Relaxed structures from a DFT study of these cases:
- C on O's site with added H near the interface of amorphous HfO2 on amorphous InGaZnO4
- C on O's site near the interface of amorphous HfO2 on amorphous InGaZnO4

They can include metastable forms and reference structures, such as a clean host or a free molecule. Learned potentials proposed many of the starting structures, and made any amorphous part.

A periodic cell (CGa20HHf40In20O159Zn20, charge +7), relaxed in HSE06:
261
Lattice="11 0 0 0 11 0 0 0 26.3517" pbc="T T T"
O 7.848 1.041 0.053
O 6.004 8.462 0.067
In 1.637 9.395 0.268
O 4.357 5.704 0.415
O 5.144 0.15 0.466
O 3.367 8.347 0.622
Ga 0.815 4.386 0.735
O 10.299 5.607 0.793
In 9.437 2.172 0.894
Zn 5.175 2.062 1.006
O 0.149 7.976 1.205
Zn 6.944 7.532 1.497
O 7.628 9.788 1.52
O 7.12 5.463 1.695
In 4.818 9.64 1.784
In 1.862 1.112 1.921
In 9.66 9.512 1.929
O 0.72 10.319 1.933
O 1.781 5.489 1.976
In 3.545 6.69 2.019
Zn 7.218 0.58 2.122
O 0.836 2.951 2.06
Ga 8.969 5.537 2.149
O 3.638 2.268 2.253
O 6.577 2.441 2.352
O 8.667 7.435 2.397
O 9.223 3.72 2.588
Ga 0.649 6.879 2.621
O 9.175 0.957 2.717
O 5.244 7.793 2.652
O 3.22 10.582 2.747
Zn 6.102 4.21 2.836
Zn 2.855 3.891 2.863
O 2.045 7.862 3.295
O 5.826 10.875 3.494
O 4.531 5.066 3.561
Ga 1.774 9.717 3.58
Zn 4.246 1.043 3.722
O 10.408 5.974 3.657
Zn 8.155 2.509 3.777
In 0.041 3.9 3.794
O 10.171 9.261 4
O 1.189 0.627 4.121
In 5.802 7.025 4.424
In 10.155 0.347 4.573
O 1.942 4.142 4.581
In 8.984 7.566 4.574
O 7.502 5.899 4.742
Ga 6.743 10.307 4.956
O 6.833 3.14 5.074
O 7.103 8.552 5.052
O 10.123 2.672 5.169
O 8.175 0.48 5.354
O 2.484 9.671 5.364
O 3.746 1.827 5.469
In 3.626 4.758 5.535
O 4.107 6.812 5.572
Ga 7.192 4.641 6.036
In 2.04 0.65 6.069
Zn 5.509 2.088 6.062
Ga 3.102 8.197 6.206
O 5.942 0.044 6.516
O 9.735 7.513 6.548
O 0.022 10.655 6.472
Zn 0.231 8.744 6.66
Ga 10.568 3.133 6.876
O 5.547 4.969 6.889
Ga 7.781 0.941 7.106
O 1.68 7.559 7.127
O 4.554 8.642 7.295
O 8.405 4.767 7.403
O 0.968 1.971 7.494
O 0.02 4.806 7.516
Zn 5.526 7.003 7.508
O 3.092 4.513 7.569
Ga 9.652 6.112 7.683
Ga 4.754 10.356 7.737
O 9.286 2.108 7.813
O 6.569 2.218 7.753
Zn 1.646 5.83 7.916
O 3.04 0.018 8.025
Zn 2.364 2.898 8.342
O 8.442 10.651 8.251
In 10.462 0.349 8.351
O 7.227 7.185 8.482
Ga 4.767 4.504 8.603
In 7.931 3.397 8.962
O 0.57 9.588 8.955
In 7.652 9.039 9.108
O 4.624 6.327 9.23
O 4.134 2.771 9.285
O 10.105 6.798 9.445
Ga 2.264 10.063 9.406
O 5.616 10.607 9.406
Zn 5.698 1.559 9.458
O 6.278 4.394 9.793
O 2.017 6.085 9.857
O 3.542 8.948 10.089
Zn 10.75 2.724 10.242
O 1.529 3.295 10.241
Ga 10.804 8.415 10.175
O 10.357 0.925 10.396
O 7.364 1.877 10.413
O 9.371 3.977 10.367
In 6.463 6.398 10.364
Ga 3.367 7.154 10.371
O 9.181 9.264 10.65
O 2.275 0.366 10.842
Ga 9.687 5.676 10.905
O 6.514 8.526 10.875
Ga 5.055 9.65 10.926
In 3.27 2.472 11.181
Ga 1.609 4.935 11.169
In 8.587 0.462 11.313
O 1.17 8.171 11.318
O 8.172 6.394 11.594
O 5.026 1.636 11.857
O 4.466 6.923 11.917
C 1.743 0.367 12.038
Zn 6.646 2.926 11.953
O 3.069 4.321 12.148
O 0.1 5.399 12.053
H 4.896 0.802 12.346
In 8.289 8.405 12.423
O 0.983 10.541 12.517
O 2.115 1.422 12.718
O 4.705 9.981 12.691
O 6.047 4.5 12.848
Ga 4.415 5.33 12.845
O 8.151 1.905 12.949
O 7.735 10.42 12.921
Ga 0.989 8.493 13.1
Zn 5.365 8.185 13.392
In 9.653 3.03 13.549
O 10.164 8.472 13.496
O 1.761 6.773 13.641
Zn 7.423 5.738 13.682
O 7.068 7.611 13.835
O 0.644 3.449 13.931
O 9.278 4.996 13.915
Hf 0.339 5.481 14.246
Zn 3.666 9.983 14.37
Hf 7.036 0.627 14.525
Zn 9.801 9.921 14.597
O 4.268 5.628 14.656
O 1.932 8.966 14.728
Hf 2.005 2.04 14.811
O 5.981 2.254 14.908
O 4.576 8.366 15.245
O 3.234 0.544 15.329
Hf 2.931 7.112 15.329
O 0.261 10.978 15.334
Hf 5.281 4.004 15.544
O 7.027 5.03 15.547
O 8.622 0.116 15.56
O 9.168 2.804 15.573
O 3.229 3.236 15.714
O 5.793 10.622 15.757
O 1.686 5.548 15.911
O 10.267 6.164 15.852
Hf 8.907 4.698 16.189
O 0.868 2.166 16.373
Hf 10.032 1.254 16.596
Hf 1.065 9.731 16.755
O 7.558 7.569 16.939
Hf 6.045 8.853 16.897
Hf 4.313 0.592 17.12
O 2.262 7.898 17.125
O 10.648 8.298 17.188
O 5.341 4.279 17.478
O 10.832 4.301 17.491
Hf 0.551 6.44 17.503
Hf 1.826 3.48 17.65
O 5.046 7.403 17.892
O 2.44 10.694 17.88
O 10.6 10.751 17.858
O 8.199 4.648 17.992
O 5.845 1.42 18.064
O 3.398 2.199 18.232
O 9.271 1.907 18.328
Hf 6.608 5.972 18.271
Hf 8.87 8.478 18.33
O 7.435 9.873 18.279
O 4.842 9.966 18.266
O 2.031 5.284 18.625
O 0.98 2.374 19.059
Hf 3.456 8.444 19.053
Hf 5.177 3.145 19.253
Hf 9.891 3.698 19.27
O 10.468 6.178 19.257
O 7.952 7.073 19.416
O 1.535 7.85 19.63
Hf 9.809 0.411 19.701
Hf 6.3 0.245 19.795
Hf 2.464 0.927 19.81
O 5.733 5.205 19.825
O 9.915 9.177 19.907
O 4.487 1.239 20.348
O 6.773 2.405 20.26
O 2.961 9.936 20.434
O 8.586 4.608 20.471
Hf 1.301 5.869 20.459
O 0.606 0.156 20.596
O 4.182 7.55 20.613
O 8.107 0.04 20.708
O 9.729 2.158 20.802
O 4.066 3.771 20.82
O 0.256 4.222 20.848
Hf 9.189 6.458 21.019
Hf 0.678 9.131 21.11
O 5.96 9.912 21.389
O 2.233 2.028 21.501
Hf 4.611 5.672 21.653
O 0.079 7.078 21.736
Hf 7.516 3.536 21.818
O 8.008 7.791 21.923
Hf 0.355 2.382 21.969
O 2.481 5.963 22.026
O 6.478 5.211 22.303
Hf 4.138 9.237 22.255
Hf 4.099 2.337 22.391
Hf 7.906 9.745 22.373
O 2.063 8.71 22.546
O 10.085 9.609 22.529
O 3.993 0.221 22.826
O 8.882 5.496 22.849
O 6.122 2.438 22.914
O 5.033 7.405 23.054
O 4.104 4.3 23.225
O 8.675 2.886 23.343
O 0.53 0.893 23.469
Hf 1.506 7.009 23.516
O 0.384 3.474 23.614
Hf 7.217 6.728 23.58
O 8.47 0.079 23.979
O 7.192 8.781 24.065
O 3.243 2.124 24.336
Hf 10.352 10.462 24.393
Hf 9.65 4.429 24.453
O 3.927 9.276 24.45
O 6.077 0.326 24.576
Hf 7.235 2.028 24.638
O 0.048 6.062 24.569
O 2.917 6.364 24.722
Hf 4.089 0.24 24.881
O 5.86 5.889 24.885
O 0.604 8.655 24.902
Hf 1.168 2.063 25.055
Hf 3.932 4.364 25.195
O 8.486 6.382 25.214
Hf 4.554 7.464 25.27
O 5.525 3.109 25.739
O 8.192 3.618 25.697
Hf 7.264 10.043 25.761
Hf 10.14 7.307 25.869
O 9.272 9.247 25.882
O 10.767 0.775 25.95
O 10.704 3.298 25.993
O 2.2 3.725 26.03
O 2.344 0.418 26.141
Zn 6.755 4.825 26.257

A periodic cell (CGa20HHf40In20O159Zn20, charge +5), relaxed in HSE06:
261
Lattice="11 0 0 0 11 0 0 0 26.3517" pbc="T T T"
O 7.906 1.118 0.067
O 6.09 8.455 0.166
In 1.825 9.36 0.33
O 5.266 0.106 0.436
O 4.529 5.694 0.405
Ga 0.956 4.499 0.772
O 10.432 5.678 0.818
O 3.482 8.235 0.786
In 9.482 2.291 0.881
Zn 5.306 2.052 1.011
O 0.325 8.022 1.245
O 7.708 9.86 1.549
Zn 7.007 7.537 1.635
In 1.917 1.175 1.718
O 7.232 5.48 1.739
In 4.921 9.597 1.815
In 9.747 9.591 1.907
O 0.759 10.416 1.888
Zn 7.34 0.647 2.134
O 0.998 3.069 2.087
O 1.915 5.64 2.066
O 3.701 2.209 2.154
Ga 9.083 5.601 2.154
In 3.884 6.462 2.196
O 8.813 7.502 2.317
O 6.704 2.468 2.353
O 9.333 3.782 2.59
O 3.242 10.613 2.596
O 9.273 1.044 2.738
Ga 0.763 6.971 2.71
O 5.408 7.79 2.856
Zn 2.88 3.743 2.954
Zn 6.281 4.223 2.957
O 4.53 4.759 3.443
O 5.864 10.9 3.409
Ga 1.788 9.973 3.568
Zn 4.266 1.037 3.678
O 10.466 6.047 3.701
Zn 8.277 2.563 3.85
In 0.098 3.96 3.836
O 1.699 8.136 3.765
O 10.039 9.387 4.023
O 1.17 0.718 4.147
In 9.006 7.658 4.516
In 10.169 0.401 4.663
O 1.956 4.089 4.682
O 7.611 6.105 4.755
O 3.718 6.731 4.805
In 5.755 7.292 4.891
Ga 6.836 10.434 4.864
O 6.867 3.342 5.042
O 7.258 8.718 5.14
O 10.09 2.749 5.182
O 2.841 9.921 5.228
O 8.196 0.644 5.375
O 3.816 1.979 5.378
In 3.724 4.712 5.513
Ga 2.759 8.107 5.496
In 2.099 0.741 6.046
Zn 5.598 2.155 6.013
Ga 7.223 4.842 6.03
O 5.893 0.129 6.303
O 5.537 5.542 6.437
O 4.623 8.408 6.65
O 0.051 10.663 6.603
O 1.622 7.574 6.826
Ga 10.556 3.143 6.908
Zn 0.204 8.809 6.962
O 9.54 7.665 7.078
Ga 7.808 0.905 7.189
Ga 4.649 10.147 7.223
O 0.967 1.986 7.388
O 0.037 4.849 7.44
O 8.255 4.853 7.557
O 3.194 4.49 7.686
Zn 1.756 5.892 7.721
O 6.593 2.213 7.75
Zn 5.123 6.923 7.766
O 3.027 10.861 7.786
O 9.261 2.184 7.88
Ga 9.681 5.983 7.918
O 8.568 10.613 8.254
Zn 2.307 2.841 8.391
In 10.53 0.527 8.515
In 8.458 8.579 8.685
O 6.556 7.781 8.949
O 5.549 10.537 8.88
In 7.874 3.372 9.106
Zn 5.534 1.425 9.279
O 0.531 9.689 9.349
Ga 4.329 4.412 9.356
O 4.363 6.322 9.43
Ga 2.391 10.149 9.365
O 3.979 2.536 9.459
O 1.652 6.324 9.641
O 9.545 6.663 9.636
O 6.16 4.45 9.806
O 3.598 8.819 9.832
Ga 5.448 9.068 9.869
O 1.178 3.15 10.022
O 10.158 1.228 10.54
O 7.062 1.736 10.488
O 2.386 0.428 10.641
Ga 1.395 4.841 10.61
Ga 2.971 7.243 10.611
O 8.919 9.225 10.635
In 6.16 6.358 10.66
O 8.841 4.037 10.929
Ga 10.806 8.813 10.985
O 3.26 4.443 11.092
In 8.44 0.318 11.281
In 2.7 2.381 11.313
Ga 9.52 5.831 11.34
Zn 0.704 0.408 11.504
O 6.117 8.528 11.456
O 1.546 8.174 11.588
H 5.255 0.245 11.845
Zn 7.052 3.127 11.927
O 0.195 5.006 11.968
O 7.786 6.347 11.987
O 4.2 6.656 12.031
In 10.197 2.901 12.168
O 10.127 7.49 12.421
O 10.666 10.105 12.356
C 4.37 0.198 12.491
In 8.067 8.434 12.577
O 1.041 1.812 12.846
O 5.778 4.205 12.848
O 3.947 10.084 12.823
O 3.878 1.308 12.86
O 8.402 1.922 12.896
Ga 3.983 4.906 12.861
Zn 4.982 8.159 13.029
O 7.77 10.423 13.043
Ga 0.863 7.708 13.253
O 2.617 3.694 13.502
Zn 6.827 5.772 13.675
O 1.95 6.421 13.929
O 10.043 4.037 13.957
O 6.69 7.716 14.108
Zn 10.848 10.459 14.177
Hf 0.905 4.701 14.345
Hf 7.9 0.842 14.617
Hf 2.396 1.805 14.637
Zn 2.902 9.712 14.566
O 4.498 5.344 14.674
O 1.106 8.948 14.653
O 4.161 8.274 14.829
O 7.28 4.769 15.222
O 3.611 0.292 15.332
O 6.167 1.844 15.262
O 9.499 10.976 15.387
Hf 5.476 3.719 15.536
O 1.065 0.313 15.619
O 0.95 2.861 15.581
O 10.574 5.845 15.602
O 6.646 10.363 15.629
O 8.957 2.37 15.749
Hf 3.392 6.642 15.775
Hf 9.123 4.36 15.851
O 3.587 2.853 15.952
Hf 6.037 8.44 15.997
O 2.001 5.186 16.125
Hf 5.203 0.398 16.584
Hf 10.53 1.431 16.695
Hf 0.943 9.566 16.888
O 5.062 6.8 16.956
O 7.565 7.725 16.971
O 2.181 7.775 17.066
O 10.547 8.088 17.263
Hf 2.047 3.476 17.446
O 5.716 4.103 17.411
Hf 0.508 6.26 17.389
O 4.886 9.518 17.418
O 10.925 4.129 17.479
O 8.427 4.783 17.73
O 10.461 10.605 17.821
Hf 6.812 5.952 18.107
O 2.296 10.303 18.13
O 5.771 1.247 18.245
O 1.093 1.827 18.175
O 9.409 1.95 18.331
Hf 8.85 8.719 18.3
O 3.407 2.555 18.608
O 2.086 5.267 18.591
O 7.904 10.433 18.802
Hf 3.412 8.657 18.961
Hf 9.878 3.796 19.231
O 10.574 6.075 19.248
Hf 5.238 3.22 19.277
O 8.003 7.181 19.322
Hf 2.575 0.925 19.627
O 5.768 5.336 19.648
Hf 9.69 0.444 19.67
O 1.631 7.95 19.714
O 9.899 8.952 20.027
Hf 6.502 0.484 20.095
O 6.952 2.552 20.244
O 8.583 4.76 20.381
Hf 1.381 5.877 20.387
O 4.327 7.659 20.443
O 3.392 10.1 20.355
O 0.61 0.136 20.484
O 4.658 1.407 20.502
O 0.474 4.089 20.647
O 9.82 2.253 20.737
O 4.209 3.916 20.863
Hf 9.235 6.625 20.912
O 8.273 0.302 21.145
Hf 0.611 9.151 21.153
O 2.276 2.024 21.333
O 6.116 9.998 21.509
Hf 4.7 5.826 21.554
O 0.143 7.05 21.739
Hf 0.425 2.361 21.918
Hf 7.639 3.679 21.854
O 2.584 6.05 21.965
O 8.068 7.858 21.958
O 6.536 5.322 22.238
Hf 4.25 9.299 22.208
Hf 4.153 2.429 22.346
O 2.154 8.783 22.476
Hf 8.003 9.803 22.515
O 10.178 9.591 22.654
O 4.046 0.258 22.842
O 8.936 5.481 22.77
O 6.204 2.538 22.887
O 5.096 7.478 23.012
O 4.171 4.386 23.218
O 8.76 2.935 23.372
O 0.611 0.927 23.468
O 0.464 3.518 23.546
Hf 1.633 7.065 23.474
Hf 7.315 6.762 23.571
O 8.592 0.084 24.114
O 7.258 8.785 24.171
O 3.304 2.2 24.325
Hf 9.734 4.517 24.447
O 6.177 0.37 24.54
O 4.003 9.301 24.526
Hf 10.486 10.511 24.489
Hf 7.302 2.087 24.636
O 0.173 6.127 24.556
O 3.017 6.418 24.73
Hf 4.174 0.278 24.861
O 5.97 5.934 24.866
Hf 1.233 2.185 25.003
O 0.736 8.711 24.95
Hf 4.03 4.384 25.162
O 8.652 6.408 25.159
Hf 4.655 7.488 25.319
O 5.618 3.112 25.723
O 8.272 3.694 25.71
Hf 7.316 10.101 25.822
Hf 10.281 7.358 25.898
O 10.856 0.922 25.977
O 10.81 3.425 25.99
O 2.292 3.797 26.038
O 9.393 9.289 25.965
O 2.409 0.411 26.073
Zn 6.789 4.862 26.308

A periodic cell (CGa20HHf40In20O159Zn20, charge +4, net moment 1 μB), relaxed in HSE06:
261
Lattice="11 0 0 0 11 0 0 0 26.3517" pbc="T T T"
O 7.883 1.16 0.071
O 6.078 8.481 0.176
In 1.824 9.385 0.307
O 5.262 0.126 0.432
O 4.507 5.738 0.427
Ga 0.948 4.523 0.764
O 10.426 5.708 0.816
O 3.47 8.261 0.814
In 9.481 2.311 0.877
Zn 5.318 2.073 1.015
O 0.313 8.053 1.226
O 7.716 9.89 1.538
Zn 7.002 7.561 1.637
In 1.928 1.192 1.734
O 7.232 5.502 1.748
In 4.924 9.62 1.825
In 9.754 9.634 1.892
O 0.775 10.431 1.885
Zn 7.356 0.671 2.146
O 3.708 2.232 2.15
O 0.996 3.086 2.075
O 1.909 5.656 2.054
Ga 9.083 5.629 2.154
In 3.883 6.48 2.252
O 8.808 7.534 2.31
O 6.699 2.481 2.393
O 9.329 3.804 2.585
O 3.261 10.643 2.614
O 9.297 1.064 2.73
Ga 0.753 6.988 2.679
O 5.427 7.814 2.881
Zn 2.874 3.76 2.955
Zn 6.309 4.248 2.986
O 4.544 4.742 3.442
O 5.888 10.917 3.389
Ga 1.806 9.976 3.563
Zn 4.302 1.078 3.682
O 10.457 6.072 3.679
O 1.688 8.137 3.745
In 0.099 3.989 3.817
Zn 8.29 2.591 3.864
O 10.038 9.422 4.006
O 1.206 0.736 4.14
In 9.009 7.703 4.499
In 10.21 0.42 4.664
O 1.944 4.133 4.674
O 7.655 6.149 4.803
O 3.706 6.712 4.751
In 5.76 7.311 4.924
Ga 6.823 10.47 4.882
O 6.931 3.407 5.092
O 10.121 2.776 5.188
O 7.276 8.763 5.197
O 2.825 9.891 5.218
O 8.209 0.693 5.343
O 3.827 2.065 5.363
In 3.756 4.678 5.508
Ga 2.732 8.069 5.48
In 2.146 0.716 6.048
Zn 5.622 2.183 6.024
Ga 7.274 4.906 6.109
O 5.76 0.172 6.197
O 5.563 5.582 6.431
O 4.623 8.359 6.59
O 0.09 10.704 6.607
Ga 10.672 3.213 6.883
O 1.647 7.56 6.862
Ga 8.017 1.106 7.134
Zn 0.248 8.842 7.136
O 9.543 7.746 7.219
Ga 4.685 10.086 7.19
O 1.042 2.018 7.354
O 0.037 4.922 7.447
O 3.271 4.449 7.647
O 6.7 2.26 7.704
O 8.255 4.997 7.702
Zn 1.809 5.844 7.725
Zn 5.105 6.948 7.8
O 3.062 10.773 7.787
O 9.391 2.28 7.89
Ga 9.742 6.087 8.072
O 8.646 10.779 8.224
Zn 2.422 2.807 8.356
In 8.27 8.812 8.538
In 10.648 0.581 8.558
O 5.744 10.366 8.732
O 6.577 7.76 8.918
Zn 5.718 1.265 9.181
In 7.986 3.394 9.155
O 0.503 9.53 9.179
O 4.161 2.425 9.288
Ga 2.366 9.942 9.296
Ga 4.438 4.321 9.387
O 4.47 6.2 9.447
O 1.79 6.018 9.655
O 9.901 6.721 9.838
O 3.624 8.668 9.76
O 6.251 4.332 9.987
O 1.378 2.888 10.062
Ga 5.393 9.195 10.069
O 7.195 1.747 10.396
In 6.33 6.352 10.526
O 2.291 0.229 10.553
O 10.191 1.089 10.609
Ga 2.978 7.095 10.609
O 8.872 9.185 10.563
Ga 1.53 4.569 10.695
Ga 10.715 8.473 10.734
O 9.064 4 10.886
O 3.413 4.223 11.096
In 3.073 2.052 11.154
In 8.392 0.247 11.253
O 5.33 10.831 11.283
O 1.468 7.968 11.405
Zn 0.708 0.233 11.549
Ga 9.651 5.728 11.473
O 6.143 8.28 11.465
Zn 6.885 3.016 11.898
O 0.347 4.861 12.048
O 7.818 6.189 11.991
O 4.05 6.52 12.082
In 10.152 2.8 12.284
O 10.887 9.709 12.36
C 4.698 10.759 12.361
O 10.067 7.338 12.512
In 8.104 8.328 12.599
O 3.918 9.812 12.632
O 8.291 1.888 12.889
Ga 3.945 4.779 12.87
O 5.711 4.008 13.04
Zn 4.961 7.923 13.037
H 4.85 0.54 13.112
O 0.697 1.468 13.141
O 7.905 10.338 13.061
Ga 0.791 7.994 13.166
O 2.445 3.712 13.553
Zn 6.878 5.679 13.646
O 9.917 4.137 13.928
O 1.772 6.63 14.009
O 6.681 7.642 14.117
Zn 10.905 10.689 14.068
Hf 0.798 4.867 14.3
Zn 2.963 9.772 14.442
Hf 7.888 0.818 14.627
Hf 2.218 1.896 14.653
O 4.382 5.337 14.674
O 1.145 9.148 14.674
O 4.152 8.292 14.813
O 3.635 0.435 15.033
O 6.143 1.864 15.256
O 7.216 4.811 15.291
O 9.543 0.009 15.356
Hf 5.406 3.731 15.512
O 0.818 2.949 15.627
O 6.587 10.39 15.593
O 8.908 2.375 15.74
O 10.467 5.873 15.651
Hf 3.303 6.69 15.736
O 1.094 0.43 15.787
Hf 9.065 4.368 15.88
O 3.516 2.868 15.987
Hf 5.987 8.449 15.97
O 1.923 5.241 16.124
Hf 5.115 0.449 16.508
Hf 10.488 1.463 16.716
O 5.003 6.839 16.939
Hf 0.91 9.619 16.851
O 7.514 7.763 16.977
O 2.14 7.824 17.077
O 10.501 8.135 17.247
O 4.797 9.568 17.337
O 5.657 4.133 17.406
Hf 0.453 6.31 17.393
Hf 1.983 3.53 17.458
O 10.879 4.19 17.528
O 8.37 4.792 17.761
O 10.409 10.636 17.836
Hf 6.75 5.975 18.078
O 2.261 10.352 18.125
O 5.693 1.25 18.2
O 1.022 1.898 18.247
O 9.341 1.989 18.343
Hf 8.81 8.743 18.294
O 3.349 2.603 18.623
O 2.049 5.314 18.6
O 7.862 10.459 18.796
Hf 3.358 8.692 18.929
Hf 9.83 3.825 19.244
Hf 5.19 3.253 19.258
O 10.534 6.13 19.264
O 7.956 7.203 19.315
Hf 2.526 0.964 19.616
O 5.723 5.373 19.64
Hf 9.649 0.48 19.666
O 1.592 7.99 19.717
O 9.851 8.95 20.039
Hf 6.456 0.513 20.064
O 6.91 2.583 20.224
O 3.356 10.131 20.34
O 8.554 4.8 20.404
Hf 1.338 5.913 20.389
O 4.287 7.703 20.429
O 0.564 0.162 20.492
O 4.623 1.438 20.491
O 9.783 2.282 20.747
O 0.434 4.128 20.665
O 4.185 3.947 20.866
Hf 9.194 6.678 20.903
O 8.224 0.336 21.135
Hf 0.571 9.179 21.147
O 2.244 2.052 21.34
Hf 4.668 5.865 21.539
O 6.078 10.03 21.489
Hf 7.594 3.708 21.844
O 0.11 7.086 21.753
Hf 0.394 2.395 21.916
O 2.557 6.086 21.961
O 8.016 7.898 21.959
O 6.498 5.355 22.238
Hf 4.214 9.322 22.173
Hf 4.121 2.456 22.339
O 2.121 8.819 22.472
Hf 7.958 9.844 22.51
O 10.132 9.626 22.652
O 4.021 0.272 22.838
O 8.895 5.531 22.786
O 6.172 2.566 22.889
O 5.062 7.515 23
O 4.138 4.414 23.222
O 8.728 2.972 23.358
O 0.586 0.956 23.469
O 0.434 3.545 23.549
Hf 1.61 7.1 23.47
Hf 7.278 6.797 23.572
O 8.562 0.129 24.113
O 7.224 8.824 24.174
O 3.281 2.218 24.319
Hf 9.707 4.55 24.435
O 6.154 0.404 24.534
O 0.145 6.159 24.549
Hf 10.457 10.54 24.479
Hf 7.283 2.119 24.63
O 3.953 9.325 24.562
O 2.99 6.45 24.737
Hf 4.153 0.301 24.855
O 5.932 5.963 24.87
O 0.714 8.742 24.94
Hf 1.214 2.209 25.003
Hf 4.019 4.423 25.165
O 8.617 6.447 25.173
Hf 4.62 7.52 25.348
O 5.603 3.146 25.731
O 8.252 3.728 25.7
Hf 7.292 10.136 25.822
Hf 10.257 7.389 25.89
O 10.833 0.946 25.975
O 10.792 3.455 25.989
O 2.279 3.826 26.024
O 9.375 9.321 25.951
O 2.393 0.446 26.078
Zn 6.776 4.9 26.31
